Simulation summary

In₄AlP₂As₃ (No. 8), (010) surface, t_film = 8.4 Å by r²SCAN => electron affinity χ 3.8 eV
Pd₂NiAu₃Sn₆ (No. 12), (110) surface, t_film = 8.1 Å by SOGGA => density of states within about 0.2 eV of the Fermi energy 0.544 states/eV per atom
Ru₃Co₃Ni₂Al₄ (No. 10), Pd substitutional on Co (8-fold site), 16.7% Pd doping by GGA-PBEsol (remark: doubtful) => total magnetization of the cell 3.172 μB
SrCa₂WN₄ (No. 31) by DFT-LDA => computed maximum gap around the Fermi energy 2.622 eV, computed energy of the lowest unoccupied state relative to the highest occupied state 2.622 eV
In₂HfO₅, (001)-oriented film, ca. 11 Å thick, in the ordered crystal's own setting, outermost In sites occupied by Sc by HSE => electron affinity χ 1.8 eV
Sr₄HfTi₃O₁₁ (No. 6) by SevenNet-0 (machine-learned potential) => energy of mixing ΔE_mix (reference states: Sr₄Ti₄O₁₁ and Sr₄Hf₄O₁₁, both in space group Pmm2) -8.427 meV per atom
ScCo₂In (No. 123) by r2SCAN+SOC => density of states within about 0.4 eV of the Fermi energy 0.440 states/eV per atom
Y₂SbTe (No. 123), (110) surface, t_film = 12.2 Å by r2SCAN+SOC => E_vac − E_F 3.2 eV